Calculated properties

| crystal | case | theory | remark | result |
|---|---|---|---|---|
| interstitial hydrogen in amorphous gallium zinc oxide (Ga:Zn = 1:2) | electron chemical potential at the CBM, ½H₂ as the reservoir | HSE06 (relaxed in HSE06) | a learned potential made the glass; the activation energy is too high, to judge by measurements | inter-sample standard deviation of the lowest formation energy plus the long-range migration barrier, charge state +1 0.13 eV |
| V_O in amorphous In-Ga-Zn-O (In:Ga:Zn = 1:2:1 at. ratio) | electron chemical potential at the CBM, ½O₂ as the reservoir | HISS | a learned potential made the glass; not checked against measurements | inter-sample standard deviation of the lowest formation energy plus the long-range migration barrier, charge state +2 0.33 eV |
| interstitial H in amorphous In-Ga-Zn oxide (In:Ga:Zn = 10:1:1) | Fermi level at the conduction band minimum, against ½H2 | DD-PBE0 | a learned potential made the glass; the activation energy is too high, to judge by measurements | inter-sample standard deviation of the lowest formation energy plus the long-range migration barrier, charge state +1 0.08 eV |
| O-vacancy defect in an a-In-Ga-O film composition of In:Ga = 1:1 (atomic) | electron chemical potential at the CBM, ½O₂ as the reservoir | HISS | a learned potential made the glass; not checked against measurements | inter-sample standard deviation of the lowest formation energy plus the long-range migration barrier, charge state +2 0.28 eV |
| interstitial hydrogen in amorphous indium zinc oxide (In:Zn = 1:5) | electron chemical potential at the CBM, ½H₂ as the reservoir | HISS | a learned potential made the glass; the activation energy is too high, to judge by measurements | inter-sample standard deviation of the lowest formation energy plus the long-range migration barrier, charge state +1 0.11 eV |
| V_O in amorphous In-Ga-Zn-O (In:Ga:Zn = 1:3:6 at. ratio) | electron chemical potential at the CBM, ½O₂ as the reservoir | r²SCAN | a learned potential made the glass; not checked against measurements | inter-sample standard deviation of the lowest formation energy plus the long-range migration barrier, charge state +2 0.40 eV |
| O-vacancy defect in an a-In-Zn-O film composition of In:Zn = 2:1 (atomic) | electron chemical potential at the CBM, ½O₂ as the reservoir | HSE | a learned potential made the glass; not checked against measurements | inter-sample standard deviation of the lowest formation energy plus the long-range migration barrier, charge state +2 0.17 eV |
| interstitial hydrogen in amorphous indium zinc oxide (In:Zn = 1:3) | electron chemical potential at the CBM, ½H₂ as the reservoir | HSE06 (relaxed in HSE06) | a learned potential made the glass; the activation energy is too high, to judge by measurements | inter-sample standard deviation of the lowest formation energy plus the long-range migration barrier, charge state +1 0.11 eV |